Calculated properties

Calculations on AlInNSb [R3m] (-2.25% [1-100] uniaxial strain, lateral dimensions fixed) with PBEsol yield a density of states within about 0.2 eV of the Fermi energy of 0.247 states/eV per atom.
Calculations on Al2NiCo [P4/mmm] (at a pressure of 1.5 GPa) with rSCAN yield a density of states within about 0.2 eV of the Fermi energy of 0.490 states/eV per atom and an average band velocity magnitude at EF of 4.168 10⁵ m/s.
With PBE, we obtain for a 2D sheet of Nb2Se2STe (in-plane uniaxial ε = -1%, ⊥ shortest lattice translation) a density of states within about 0.2 eV of the Fermi energy of 0.866 states/eV per atom, a total energy per atom referenced to zero strain of 0.955 meV/atom and a uniaxial membrane stress (negative in compression) of -0.794 N/m.
Calculations on bcc tantalum metal with TPSS yield a density of states within about 0.2 eV of the Fermi energy of 1.337 states/eV per atom and an average band velocity magnitude at EF of 5.974 10⁵ m/s.
With revTPSS, we obtain for ZrNbPb2O6 [P4/mmm] a density of states within about 0.2 eV of the Fermi energy of 0.437 states/eV per atom.
With vdW-DF-C09, we obtain for NiCoAl [F-43m] (-2.25% biaxial strain in the (001) plane, other dimensions held) a density of states within about 0.2 eV of the Fermi energy of 1.502 states/eV per atom, an average band velocity magnitude at EF of 1.622 10⁵ m/s, a near-EF spin polarization of -65.11 % and a maximum atom-resolved spin moment of 0.587 Bohr magnetons.
Calculations on AgInF2Cl2 [P4mm] (at a pressure of 3 GPa) with LDA (VWN) yield a density of states within about 0.2 eV of the Fermi energy of 0.205 states/eV per atom.
With BLYP, we obtain for VHI [P63/mmc] a density of states within about 0.2 eV of the Fermi energy of 1.237 states/eV per atom, a near-EF spin polarization of 100 % and a maximum atom-resolved spin moment of 2.573 Bohr magnetons.